Within DFT-r2SCAN, tetragonal AlMoTi<sub>2</sub> in P4/mmm, no. 123 is found to have a Bader partial charge averaged over Ti sites of 1.05 e, a Bader partial charge averaged over Mo sites of -1.34 e and a Bader partial charge averaged over Al sites of -0.76 e.

Within DFT-r2SCAN, Pd2Pt4Sb in P1 is found to have a Bader partial charge averaged over Pd sites of 0.00 e, a Bader partial charge averaged over Pt sites of -0.25 e and a Bader partial charge averaged over Sb sites of 0.99 e.

tetragonal Al<sub>6</sub>Zn<sub>2</sub>Sr in P4/mmm, no. 123 was studied in DFT-r2SCAN, where its Bader partial charge averaged over Sr sites equals 1.32 e, its Bader partial charge averaged over Zn sites equals -1.10 e and its Bader partial charge averaged over Al sites equals 0.15 e.

Within DFT-r2SCAN, tetragonal Cu<sub>3</sub>RhSr<sub>2</sub>As<sub>4</sub> in P-4m2, no. 115 is found to have a Bader partial charge averaged over Sr sites of 1.41 e, a Bader partial charge averaged over Rh sites of -0.43 e, a Bader partial charge averaged over Cu sites of 0.07 e and a Bader partial charge averaged over As sites of -0.65 e.

Ca2Fe12P7 in Pm was studied in DFT-r2SCAN, where its Bader partial charge averaged over Ca sites equals 1.33 e, its Bader partial charge averaged over Fe sites equals 0.43 e and its Bader partial charge averaged over P sites equals -1.12 e.

monoclinic TlRbGeOSe<sub>2</sub> in C2/m, no. 12 was studied in r2SCAN+rVV10, where its Bader partial charge averaged over Rb sites equals 0.83 e, its Bader partial charge averaged over Tl sites equals 0.51 e, its Bader partial charge averaged over Ge sites equals 1.60 e, its Bader partial charge averaged over O sites equals -1.29 e and its Bader partial charge averaged over Se sites equals -0.83 e.

monoclinic NbTe<sub>3</sub> in P2<sub>1</sub>/m, no. 11 was studied in r2SCAN+rVV10, where its Bader partial charge averaged over Nb sites equals 1.27 e and its Bader partial charge averaged over Te sites equals -0.42 e.

orthorhombic Al<sub>2</sub>Fr<sub>2</sub>As<sub>2</sub>O<sub>7</sub> in Imm2, no. 44 was studied in DFT-r2SCAN, where its Bader partial charge averaged over Fr sites equals 0.89 e, its Bader partial charge averaged over Al sites equals 2.57 e, its Bader partial charge averaged over As sites equals 1.75 e and its Bader partial charge averaged over O sites equals -1.49 e.

AuTaTe5 in Cmcm was studied in r2SCAN+rVV10, where its Bader partial charge averaged over Au sites equals -0.32 e, its Bader partial charge averaged over Ta sites equals 1.42 e and its Bader partial charge averaged over Te sites equals -0.22 e.

Within DFT-r2SCAN, orthorhombic Au<sub>9</sub>Mg<sub>3</sub>Y<sub>2</sub> in C222, no. 21 is found to have a Bader partial charge averaged over Y sites of 1.88 e, a Bader partial charge averaged over Mg sites of 1.60 e and a Bader partial charge averaged over Au sites of -0.95 e.

Within DFT-r2SCAN, U2Tc3Si5 in P4/mnc is found to have a Bader partial charge averaged over U sites of 1.45 e, a Bader partial charge averaged over Tc sites of -0.48 e and a Bader partial charge averaged over Si sites of -0.29 e.

Within r2SCAN+rVV10, Na4BiSb3Te8 in R-3m is found to have a Bader partial charge averaged over Na sites of 0.84 e, a Bader partial charge averaged over Bi sites of 0.88 e, a Bader partial charge averaged over Sb sites of 0.73 e and a Bader partial charge averaged over Te sites of -0.80 e.

Within r2SCAN+rVV10, Ge4SiSe6 in Cc is found to have a Bader partial charge averaged over Ge sites of 0.72 e, a Bader partial charge averaged over Si sites of 2.23 e and a Bader partial charge averaged over Se sites of -0.85 e.

BaNiIrP2 in I-4m2 was studied in DFT-r2SCAN, where its Bader partial charge averaged over Ba sites equals 1.31 e, its Bader partial charge averaged over Ni sites equals 0.21 e, its Bader partial charge averaged over Ir sites equals -0.49 e and its Bader partial charge averaged over P sites equals -0.51 e.

Within DFT-r2SCAN, tetragonal Cu<sub>4</sub>PdSr<sub>2</sub>Sb<sub>3</sub> in P-4m2, no. 115 is found to have a Bader partial charge averaged over Sr sites of 1.41 e, a Bader partial charge averaged over Pd sites of -0.56 e, a Bader partial charge averaged over Cu sites of -0.11 e and a Bader partial charge averaged over Sb sites of -0.61 e.

tetragonal W<sub>4</sub>VNb in P4/mmm, no. 123 was studied in DFT-r2SCAN, where its Bader partial charge averaged over Nb sites equals 0.70 e, its Bader partial charge averaged over V sites equals 0.79 e and its Bader partial charge averaged over W sites equals -0.37 e.

Within DFT-r2SCAN, LiSc3Ru2 in P4/mmm is found to have a Bader partial charge averaged over Li sites of 0.83 e, a Bader partial charge averaged over Sc sites of 1.12 e and a Bader partial charge averaged over Ru sites of -2.10 e.

Cs3CoO4 in Pnma was studied in r2SCAN+U, where its Bader partial charge averaged over Cs sites equals 0.85 e, its Bader partial charge averaged over Co sites equals 1.68 e and its Bader partial charge averaged over O sites equals -1.06 e.

Within r2SCAN+rVV10, Hg7P4Br6 in P21/c is found to have a Bader partial charge averaged over Hg sites of 0.46 e, a Bader partial charge averaged over P sites of -0.03 e and a Bader partial charge averaged over Br sites of -0.52 e.

Within r2SCAN+U+rVV10, tetragonal CuSr<sub>2</sub>O<sub>2</sub>Br<sub>2</sub> in I4/mmm, no. 139 is found to have a Bader partial charge averaged over Sr sites of 1.57 e, a Bader partial charge averaged over Cu sites of 1.06 e, a Bader partial charge averaged over O sites of -1.32 e and a Bader partial charge averaged over Br sites of -0.78 e.

monoclinic LaCaBa<sub>2</sub>S<sub>4</sub> in P2/m, no. 10 was studied in r2SCAN+rVV10, where its Bader partial charge averaged over Ba sites equals 1.34 e, its Bader partial charge averaged over Ca sites equals 1.51 e, its Bader partial charge averaged over La sites equals 1.79 e and its Bader partial charge averaged over S sites equals -1.50 e.

Pd4Au4Zn in I4/mmm was studied in DFT-r2SCAN, where its Bader partial charge averaged over Pd sites equals -0.01 e, its Bader partial charge averaged over Au sites equals -0.17 e and its Bader partial charge averaged over Zn sites equals 0.71 e.

rhombohedral MnRb<sub>3</sub>Cs<sub>3</sub>Cl<sub>8</sub> in R-3m, no. 166 was studied in r2SCAN+U+rVV10, where its Bader partial charge averaged over Cs sites equals 0.86 e, its Bader partial charge averaged over Rb sites equals 0.86 e, its Bader partial charge averaged over Mn sites equals 1.47 e and its Bader partial charge averaged over Cl sites equals -0.83 e.

Fe2CoGaN in P4/mmm was studied in DFT-r2SCAN, where its Bader partial charge averaged over Fe sites equals 0.56 e, its Bader partial charge averaged over Co sites equals 0.30 e, its Bader partial charge averaged over Ga sites equals 0.04 e and its Bader partial charge averaged over N sites equals -1.45 e.